Simulation summary

| Formula | Symmetry | System | Method | Remark | Electron affinity (EA) [eV] | experiment |
|---|---|---|---|---|---|---|
| InAl3As2Sb2(11-20) surface | R3m | 4.3 Å film | DFT (r2SCAN) | - | 3.62 | - |
| BeCdHgS3 | P3m1 | (11-20) surface, 5.8 Å film | DFT (LDA) | - | 4.45 | - |
| MgBi2O6 | P42/mnm | (001) surface, 19.6 Å film | hybrid DFT (HSE06) | - | 6.24 | - |
| WMoSe2Te2 | - | sheet | hybrid DFT (HSE06) | - | 3.66 | - |
| Rb2ZrCl2I4(001) surface | C2/m | 12.8 Å film | DFT-PBEsol | - | 3.62 | - |
| SrRuNiO6(11-20) surface | P312 | 5.0 Å film | LDA+SOC | - | 6.16 | - |
| SnZrO3 | R-3 | sheet, 2 layers | DFT (LDA) | - | 2.92 | - |
| K2AgAuS2(010) surface | C2/m | 9.5 Å film | TM | - | 2.40 | - |
| BeCd3S4(100) surface | I-42m | 14.0 Å film | EV93 | - | 4.66 | - |
| ordered GaP0.75Sb0.25(100) surface | I-42m | 14.0 Å film | hybrid DFT (HSE06) | - | 4.36 | - |
| ZrSn2S2Se4 | C2/m | sheet, 2 layers | r²SCAN+rVV10 | - | 5.64 | - |
| Ag2HgBr4(101) surface | I-42m | 16.1 Å film | HISS | - | 4.76 | - |
| Sr2MnO3F(100) surface | P4/nmm | 9.5 Å film | hybrid DFT (HSE06) | not the ground state; doubtful | 2.50 | - |
| ordered CdS0.5Se0.5(110) surface | I-42d | 4.2 Å film | DFT (r2SCAN) | - | 3.71 | - |
| TlF | - | (010) film, about 9 Å thick, with In for the outermost Tl | rMGGAC | - | 3.13 | - |
| NaLiZnO2(100) surface | C2/m | 21.1 Å film | r²SCAN+D3(BJ) | - | 1.85 | - |
| ScAgSe2(10-10) surface | P-3m1 | 10.0 Å film | LAK | - | 4.40 | - |
| AgCl(11-20) surface | R3m | 10.4 Å film | hybrid DFT (HSE06) | - | 4.47 | AgCl (Fm-3m): electron affinity 3 eV |
| Cs2TiBr5I | I4mm | (100) surface, 11.5 Å film | DFT (r2SCAN) | - | 4.82 | - |
| clinopyroxene MnGeO3(001) surface | - | 5.2 Å film | DFT (r2SCAN) | not the ground state | 3.60 | - |
| RbIn4I5 | - | (100) film, about 11 Å thick ({310} on the underlying cubic axes) | DFT (LDA) | - | 2.89 | - |
| Mg2Cd3S4Se(11-20) surface | R3m | 8.2 Å film | hybrid DFT (HSE06) | - | 3.62 | - |
| Cs2GeCl5Br(100) surface | I4mm | 7.3 Å film | HISS | - | 4.01 | - |
| CsAgTeCl6 | P312 | (11-20) surface, 10.4 Å film | DFT (LDA) | - | 4.75 | - |
| FrCdI3(001) surface | C2/m | 6.1 Å film | HSE03 | - | 2.44 | - |
| NaFeGe2O6 pyroxene(001) surface | - | 7.9 Å film | hybrid DFT (HSE06) | not the ground state | 5.86 | - |
| MgC2 | P42/mnm | (110) surface, 11.1 Å film | hybrid DFT (HSE06) | - | 3.41 | - |
| BaAg4As2(001) surface | P42/mnm | 4.3 Å film | vdW-DF2 | - | 1.49 | - |
| Ga4AlN3P2 | C2 | (100) surface, 3.8 Å film | HISS | - | 4.70 | - |
| ordered GaTe0.375Se0.625 | - | As-on-Se substitution (site 1 of 5) in a sheet, 10% As | DFT (r2SCAN) | doubtful | 5.36 | - |
| Y2HfO5(001) surface | Cmcm | 16.1 Å film | DFT-PBEsol | - | 1.22 | - |
| Pb2SnS3(001) surface | Immm | 12.4 Å film | DFT-PBEsol | - | 3.39 | - |